## YScSb2 in R-3m, substitutional Hf on the Y site (Hf_Y), 1 out of 7
DFT (PBEsol) results
electronic density of states near the Fermi level (within about 0.4 eV): 0.213 states/eV per atom

## Ni2AuZn in P4/mmm
DFT (PBEsol) results
lattice parameter a: 3.748 Å
unit-cell parameter c: 3.599 Å

## (1 1 0)-oriented Ta4Rh5In surface in P4/mmm, 6.1-Å-thick slab
HSE12s results
remark: doubtful: it includes the strain energy of another functional's geometry
specific surface energy: 2.43 J/m^2

## TlSe-type In0.5Ga0.5Te, substitutional Cd on the Ga site (Cd_Ga), 1 out of 8
r2SCAN meta-GGA results
lattice parameter a: 8.396 Å
unit-cell parameter c: 6.914 Å
average bond length at the dopant site (4 nearest neighbors): 2.840 Å
ΔV_atom/V_atom: -1.606 %